DFT results

* AlN in P63mc, As substituting for Al at the I2 intrinsic stacking fault on (0001), in the q = 0 charge state: HSE06 on r²SCAN geometries (remark: not checked against measurements; a lower structure may be missing) ΔE_seg (site adjacent to the fault plane, nearest position, negative = segregation favored) -0.457 eV
* Cu in Fm-3m, Bi on Cu's site at the top of the slip by 1/6[11-2] on (111): PBEsol on r²SCAN geometries (remark: not checked against measurements) ΔE_seg (site adjacent to the fault plane, nearest position, negative = segregation favored) -0.234 eV
* Si in Fd-3m, C on Si's site at the extrinsic stacking fault on (111), charge 0: HSE06 on r²SCAN geometries (remark: not checked against measurements) ΔE_seg (site adjacent to the fault plane, nearest position, negative = segregation favored) 0.018 eV, segregation energy at the lowest-energy site near the fault (negative = bound) 0.001 eV
* Cl in place of one Si atom 3.1 Å below the Ni-terminated δ-Ni2Si(100) surface, axes b < a < c: BEEF-vdW on rescaled rev-vdW-DF2 geometries (remark: the same calculation in rev-vdW-DF2 missed its lab check on pure metals; reference state: metastable, as a structure with a displaced host atom lies lower) E_seg (vs. equivalent site 3.5 Å deep, negative when this site is preferred) 0.17 eV
* SiC in P63mc, Bi on Si's site at the quadruple Shockley stacking fault (4,4) on (0001), 4H polytype, Zhdanov numbers counted towards the Si face, charge +1: r²SCAN (VASP) (remark: not checked against measurements; uncertain by about 0.01 eV from the potential step across the fault) segregation energy (on the site nearest the fault plane, negative if bound, from the bulk's hexagonal site, from the side of the polar fault on which the guest's energy is lower) 0.126 eV
* Ru in P63/mmc, In substituting for Ru at the I2 intrinsic stacking fault on (0001): PBEsol on r²SCAN geometries (remark: not checked against measurements; the reference site may not be converged) ΔE_seg (site adjacent to the fault plane, nearest position, negative = segregation favored) -0.790 eV
* W in Im-3m, Nb on W's site at the top of the slip by 1/2[11-1] on (112): RPBE on r²SCAN geometries (remark: not checked against measurements) ΔE_seg (site adjacent to the fault plane, nearest position, negative = segregation favored) 0.010 eV
* one Mg atom filling a single Si vacancy 0.6 Å beneath the Co/Si-terminated (100) facet of CoSi: rev-vdW-DF2 (remark: this method missed its lab check on pure metals) E_seg (vs. equivalent site 4.4 Å deep, negative when this site is preferred) -0.40 eV
* Zr in P63/mmc, Cd on Zr's site at the I2 stacking fault on (0001): PBEsol on r²SCAN geometries (remark: not checked against measurements) ΔE_seg (site adjacent to the fault plane, nearest position, negative = segregation favored) -0.074 eV, segregation energy at the lowest-energy site near the fault (negative = bound) -0.120 eV
* Pt in Fm-3m, Pt vacancy at the (111) intrinsic stacking fault: r2SCAN (remark: not checked against measurements) ΔE_seg (site adjacent to the fault plane, nearest position, negative = segregation favored) 0.113 eV, segregation energy at the lowest-energy site near the fault (negative = bound) -0.049 eV
* TaSi2 in P6222, Ge replacing Ta at a stacking fault with (0001) fault plane, R = 1/6[2-1-10]: PBEsol on r²SCAN geometries (remark: not checked against measurements; a lower structure may be missing) ΔE_seg (site adjacent to the fault plane, nearest position, negative = segregation favored) -0.129 eV
* AlP in F-43m, Ga on Al's site at the intrinsic stacking fault on (111), charge 0: r²SCAN (VASP) (remark: not checked against measurements) ΔE_seg (site adjacent to the fault plane, nearest position, negative = segregation favored) 0.009 eV, segregation energy at the lowest-energy site near the fault (negative = bound) 0.001 eV
* GaP in F-43m, Si on P's site at the coherent twin boundary on (111), a rotation twin, charge -1: r²SCAN (VASP) (remark: not checked against measurements; uncertain by about 0.005 eV from the potential step across the fault) dopant segregation energy at the site closest to the fault plane, taken from the side of the polar fault with the lower dopant energy, negative values meaning segregation is favored 0.007 eV, minimum segregation energy over sites near the planar fault, for the side of the polar fault on which the defect has the lower energy, negative if bound to the fault -0.002 eV
* Rh in Fm-3m, substitutional Ir on the Rh site at the maximum of the generalized stacking fault energy (GSFE) curve for 1/6[11-2] slip on the (111) plane: PBEsol on r²SCAN geometries (remark: not checked against measurements) ΔE_seg (site adjacent to the fault plane, nearest position, negative = segregation favored) 0.051 eV, segregation energy at the lowest-energy site near the fault (negative = bound) -0.012 eV
* ZnO in P63mc, As_O at the (11-20) prismatic stacking fault, R = 1/2[1-101], q = -1: r2SCAN (remark: not checked against measurements) ΔE_seg (site adjacent to the fault plane, nearest position, negative = segregation favored) -0.459 eV
* TiN in Fm-3m, Pt on Ti's site at the top of the slip by 1/2[1-10] on (110): RPBE on r²SCAN geometries (remark: not checked against measurements; a lower structure may be missing) ΔE_seg (site adjacent to the fault plane, nearest position, negative = segregation favored) -2.000 eV, segregation energy at the lowest-energy site near the fault (negative = bound) -2.531 eV
* Ge in Fd-3m, Ti on Ge's site at the coherent twin boundary on (111), charge 0: HSE06 on r²SCAN geometries (VASP) (remark: not checked against measurements) ΔE_seg (site adjacent to the fault plane, nearest position, negative = segregation favored) -0.093 eV
* InN in P63mc, substitutional Te on the N site at the (10-10) IDB*, in the q = +1 charge state: HSE06 on r²SCAN geometries (remark: not checked against measurements) ΔE_seg (site adjacent to the fault plane, nearest position, negative = segregation favored) 0.093 eV, segregation energy at the lowest-energy site near the fault (negative = bound) -0.074 eV
* RhAl in Pm-3m, Zr on Al's site at the antiphase boundary on (110), with a shift of 1/2[1-11], after sliding sideways from the ideal structure: RPBE on r²SCAN geometries (remark: not checked against measurements) ΔE_seg (site adjacent to the fault plane, nearest position, negative = segregation favored) -0.558 eV
* Mo in Im-3m, substitutional V on the Mo site at the maximum of the generalized stacking fault energy (GSFE) curve for 1/2[11-1] slip on the (112) plane: RPBE on r²SCAN geometries (remark: not checked against measurements) ΔE_seg (site adjacent to the fault plane, nearest position, negative = segregation favored) 0.119 eV, segregation energy at the lowest-energy site near the fault (negative = bound) 0.067 eV
* BN in F-43m, As replacing N at the coherent twin interface with (111) twin plane, rotational twin, charge state 0: r2SCAN (remark: not checked against measurements) ΔE_seg (site adjacent to the fault plane, nearest position, negative = segregation favored) -0.173 eV, Δγ per 1% of sites (dilute random solution estimate) -1.3 mJ/m²
* Al in Fm-3m, substitutional La on the Al site at the maximum of the generalized stacking fault energy (GSFE) curve for 1/6[11-2] slip on the (111) plane: r2SCAN (remark: not checked against measurements) ΔE_seg (site adjacent to the fault plane, nearest position, negative = segregation favored) -0.564 eV, Δγ per 1% of sites (dilute random solution estimate) -35.1 mJ/m²
* Al3Sc in Pm-3m, Sc vacancy at the superlattice intrinsic stacking fault on (111), with a shift of 1/3[-1-12]: RPBE on r²SCAN geometries (remark: not checked against measurements) ΔE_seg (site adjacent to the fault plane, nearest position, negative = segregation favored) -0.287 eV
* Nb in Im-3m, Bi replacing Nb at the coherent twin interface with (112) twin plane, laterally displaced from the ideal structure: r2SCAN (remark: not checked against measurements; the reference site may not be converged) ΔE_seg (site adjacent to the fault plane, nearest position, negative = segregation favored) -0.016 eV
* Ir in Fm-3m, Cd on Ir's site at the intrinsic stacking fault on (111): PBEsol on r²SCAN geometries (remark: not checked against measurements) ΔE_seg (site adjacent to the fault plane, nearest position, negative = segregation favored) -0.296 eV
* ZnS in F-43m, cobalt replacing zinc at the intrinsic stacking fault on the (111) plane, in the q = 0 charge state: HSE06 on r²SCAN geometries (remark: not checked against measurements) ΔE_seg (site adjacent to the fault plane, nearest position, negative = segregation favored) 0.015 eV, segregation energy at the lowest-energy site near the fault (negative = bound) 0.000 eV
* Ru in place of one Al atom 2.8 Å below the Al-terminated RuAl(100) surface: BEEF-vdW on rescaled rev-vdW-DF2 geometries (remark: the same calculation in rev-vdW-DF2 missed its lab check on pure metals; magnetic, but relaxed without spin; reference state: magnetic, but relaxed without spin) E_seg (vs. equivalent site 5.8 Å deep, negative when this site is preferred) 0.03 eV
* GaN in P63mc, Bi_N at the (0001) I1 stacking fault, in the q = 0 charge state: r2SCAN (remark: not checked against measurements) ΔE_seg (site adjacent to the fault plane, nearest position, negative = segregation favored) -0.054 eV, segregation energy at the lowest-energy site near the fault (negative = bound) -0.087 eV, Δγ per 1% of sites (dilute random solution estimate) -1.2 mJ/m²
* Au in Fm-3m, Ta on Au's site at the top of the slip by 1/6[11-2] on (111): PBEsol on r²SCAN geometries (remark: not checked against measurements) ΔE_seg (site adjacent to the fault plane, nearest position, negative = segregation favored) 0.125 eV, segregation energy at the lowest-energy site near the fault (negative = bound) 0.007 eV
* N in place of one Ni atom 1.4 Å below the Al-terminated NiAl(100) surface, N relaxes off the site: RPBE on rescaled rev-vdW-DF2 geometries (remark: the same calculation in rev-vdW-DF2 missed its lab check on pure metals) E_seg (vs. equivalent site 4.3 Å deep, negative when this site is preferred) -2.35 eV
* GaAs in F-43m, Bi replacing As at the coherent twin interface with (111) twin plane, rotational twin, charge state 0: r²SCAN (VASP) (remark: not checked against measurements) ΔE_seg (site adjacent to the fault plane, nearest position, negative = segregation favored) -0.030 eV
* substitutional Ru at a top-layer Al site of the Al/Co-terminated CoAl(110) surface: BEEF-vdW on rescaled rev-vdW-DF2 geometries (remark: the same calculation in rev-vdW-DF2 missed its lab check on pure metals; magnetic, but relaxed without spin; reference state: magnetic, but relaxed without spin) E_seg (vs. equivalent site 4.1 Å deep, negative when this site is preferred) -0.58 eV